Computed values

BaCuAl2 (R-3m, No. 166), on the lattice of BaPtAl2 by HSE12s -> calculated band gap 0.00 eV
Al3Ga5Si4O20 (P1, No. 1) by HSE06 -> calculated band gap 5.79 eV
macedonite (PbTiO3), +2% biaxial strain in the (110) plane, other dimensions held by GLLB-SC -> calculated band gap 3.35 eV
AuAsSe (Cm, No. 8) by HSE06+D3(BJ) -> calculated band gap 0.00 eV
Y3CuZn2 (P4/mmm, No. 123) by HSE06 -> calculated band gap 0.00 eV
LaAgTe2 (P-421m, No. 113), on the lattice of TbAgTe2 by HSE06 -> calculated band gap 1.39 eV
Te (P3121, No. 152), +1% uniaxial strain along [0001] by HSE06 -> calculated band gap 0.90 eV [experimental value: unstrained Te (P3121): band gap = 0.33 eV (0 K, direct)]
VNO2F6 (Cmmm, No. 65), at 2 GPa by optPBE-vdW -> calculated band gap 2.98 eV